DFT results

| compound | symmetry | case | functional | remark | result |
|---|---|---|---|---|---|
| amorphous InGaZnO4 of low density (4.75 g/cm³) | - | In atom (neighbours O at 1.98, 2.03, 2.09 and 2.21 Å; nearest metal Zn at 2.91 Å; 2.33 Å from the defect) at an O vacancy (charge +1; the missing O was bonded to 2 In and 1 Ga; nearest metals Ga at 1.7 Å, In at 2.0 Å, In at 2.3 Å, Ga at 3.3 Å and Zn at 3.8 Å) | LAK on r2SCAN geometries | not checked against measurements; a learned potential made the glass; the isotropic part lacks core polarization; this form is never the stable one in HSE06 | isotropic hyperfine interaction with the indium-115 nucleus 37.0 MHz; weakest principal hyperfine coupling to the indium-115 nucleus 28.0 MHz; principal ¹¹⁵In hyperfine coupling constant of intermediate magnitude 33.0 MHz; largest-magnitude principal value of the ¹¹⁵In hyperfine tensor 49.0 MHz |
| alpha-quartz SiO2 | P3221 | N interstitial, net spin moment: 1 μB for charge 0, 0 μB for charge -1 | HSE06 + one-dimensional multiphonon theory | depends on where the coupling is taken; such values missed their lab check badly, and real capture can be far faster | direct non-radiative multiphonon capture cross-section for electrons at 300 K, defect initially in charge state 0 1.4e-16 cm²; direct non-radiative multiphonon capture cross-section for electrons at 150 K, defect initially in charge state 0 1.2e-16 cm²; direct non-radiative multiphonon capture cross-section for electrons at 450 K, defect initially in charge state 0 1.9e-16 cm²; nonradiative electron capture coefficient at 300 K, direct multiphonon emission, for a center initially in charge state 0 2.4e-09 cm³/s; thermal activation energy of σn near 300 K, electron capture at q = 0 0.02 eV |